DFT results

An N atom (in C8H25HfN4; bonded to H, 2 C and Hf) of reacted Hf(NMe2)4 (turned into C8H25HfN4 (with H from the slab, on O)) on dimerized (100) face of Si0.5Ge0.5, each dimer carrying OH on its silicon atom and H on its germanium atom, with the OH groups zigzagging from side to side along the row (coverage 0.82 × 10¹⁴ cm⁻²) was studied in r²SCAN+rVV10 (remark: one random arrangement of the alloy; other products may be lower), where its bond length N-H equals 1.02 Å, its bond length N-C equals 1.47 Å, its bond length N-Hf equals 2.49 Å and its height above the adsorbate-free surface's top heavy atom equals 1.8 Å.